With GGA-PBEsol, we obtain for ScRu3C (Pm-3m) a V/N of 13.1 Å³ per atom. Calculations on Al3 Cd2 Sr1 (No. 191) with PET-OMAD-S (machine-learned potential) yield an enthalpy of formation of -0.15 eV per atom. Calculations on Cu3 Ir1 (No. 221) with r²SCAN+rVV10 (remark: doubtful) yield a density of states within about 0.2 eV of the Fermi energy of 0.685 states/eV per atom. Calculations on ordered LiGe0.5Si0.5S2 (No. 42) with SOGGA (remark: doubtful: it includes the strain energy of another functional's geometry) yield an enthalpy of formation of -0.81 eV per atom.